Hg₂As₃P (space group P2₁, monoclinic), temperature: 300; Boltzmann equation in r2SCAN; mean lattice thermal conductivity at 300 K by the Boltzmann equation in r2SCAN: 0.73 W/(m K); lattice thermal conductivity in its worst direction at 300 K by the Boltzmann equation in r2SCAN: 0.57 W/(m K); ratio of the best direction's lattice thermal conductivity to the worst's at 300 K by the Boltzmann equation in r2SCAN: 1.63; mean width of the phonons, as a share of their frequency, at 300 K by the Boltzmann equation in r2SCAN: 2.99 %; share of the lattice thermal conductivity that is tunnelling between modes at 300 K by the Boltzmann equation in r2SCAN: 8.59 %
orthorhombic CaVO₃, double counting: following, bands: r2scan, kelvin: 600; r2SCAN+DMFT at 600 K, paramagnetic, with an assumed rate for phonons (remark: with mostly assumed scattering); resistivity at 600 K by DMFT: 78 μΩ cm
Li₃ScAt₆ (space group C2/m, monoclinic); r2SCAN+rVV10; net moment: 0.0 μB/atom
DyCuAl₃ (space group I4mm, tetragonal); r2SCAN meta-GGA; shear modulus: 52 GPa; Young's modulus: 132 GPa
CsSn₂I₅ (space group C2/m, monoclinic); HSE06 hybrid DFT; theoretical band gap: 1.3 eV
BeFeSiO₄ (space group R3, rhombohedral); r2SCAN+U; net moment: 0.0 μB/atom
dreyerite (bismuth vanadium tetraoxide), gap: HSE06, wavelength: 193, period: 100, width: 30, height: 150; r2SCAN with the gap of HSE06, with independent particles; film's refractive index n at 193 nm: 2.77; film's extinction coefficient k at 193 nm: 1.14
AlTa₂O₆ (space group P4₂/mnm, tetragonal); r2SCAN meta-GGA; volume: 11 Å³/atom
K₃TaNb₂(BO₃)₆ (space group P-1, triclinic); r2SCAN meta-GGA; electronic permittivity by r2SCAN: 3.33
HgGa₂Si₂Se₂ (space group R-3m, rhombohedral); r2SCAN+rVV10; density: 5.32 g/cm³; energy above competing phases: 38 meV/atom; cohesive energy: 3.47 eV/atom
NdZn₅ (space group P6/mmm, hexagonal); r2SCAN meta-GGA; energy of formation: -0.4 eV/atom
BaGa3AlThN6 (space group P1); an optimally tuned hybrid (PBE-based); tuned share of exact exchange at short range: 18.4 %; spread of the Wannier function that it's tuned on: 2.22 Å²
hafnium titanate (space group Pbcn, orthorhombic); Meep, on r2SCAN with the gap of HSE06; efficiency of a flat lens's zone at 365 nm: 85 %
CsMnGaF₇ (space group C2, monoclinic); r2SCANh; volume: 15 Å³/atom
SmOs₄B₄ (space group P4₂/n, tetragonal); r2SCAN meta-GGA (remark: 4f moments left out); net moment: 0.0 μB/atom
BeRuNOF₅ (space group P-1, triclinic); HSE06 hybrid DFT; theoretical least direct gap: 4.30 eV
BiCuTeSe (space group R3m, rhombohedral); r2SCAN meta-GGA; density: 7.14 g/cm³; energy above competing phases: 49 meV/atom
Hg₂Zn₃Se₅ (space group C2, monoclinic); HSE06 hybrid DFT; theoretical least direct gap: 1.26 eV
Cs₆Ta₅ReOCl₂F₃₂ (space group P1, triclinic), (001) slab; r2SCAN+rVV10; surface energy: 0.2 J/m2
ScNbN2 (space group P63/mmc); r2SCAN meta-GGA; density: 6.38 g/cm³; cohesive energy: 6.88 eV/atom
CaTi₄O₈ (space group P-1, triclinic); r2SCAN+U; net moment: 0.0 μB/atom
ruthenium triiodide (space group Pmmn, orthorhombic), (011) slab; r2SCAN+rVV10; surface energy: 0.1 J/m2
VTc₆C (space group R-3, rhombohedral); r2SCAN meta-GGA; energy of formation: 0.0 eV/atom
Li₂PtIn (space group F-43m, cubic); DFT (PBEsol); volume: 16 Å³/atom
Mg₃TeSe₂ (space group P6₃/mmc, hexagonal), wavelength: 355, thickness: 2000, diameter: 80, bias: 5, gap: HSE06, bands: semilocal; AMSET (on r2SCAN's bands); mobility of electrons in the photodiode: 48.4 cm²/(V s); mobility of holes in the photodiode: 49.0 cm²/(V s)
GaSi₄As (space group P6₃mc, hexagonal), (10-12) slab; r2SCAN+rVV10 (remark: may be polar); surface energy: 1.4 J/m2
Ti₄CN₂ (space group Cmmm, orthorhombic), (201) slab; r2SCAN meta-GGA; work function: 3.4 eV
ReMn2B (space group Cmcm), (010) surface; r2SCAN meta-GGA; work function: 4.4 eV
Na₃TaNb₂O₆ (space group P-6m2, hexagonal); r2SCAN meta-GGA; density: 6.76 g/cm³; energy above competing phases: 11 meV/atom; cohesive energy: 5.88 eV/atom
Ag₂Ni₃Mn₃FePd(PO₄)₆ (space group C2, monoclinic); r2SCAN+U; bulk modulus: 130 GPa
Tl4CdNb2O8 (space group P-1); r2SCAN meta-GGA; theoretical Kane energy of the transition across the least direct gap: 0.24 eV
MnNiAl₄ (space group I4₁/amd, tetragonal); r2SCAN meta-GGA (remark: the magnetic order is undecided); net moment: 0.0 μB/atom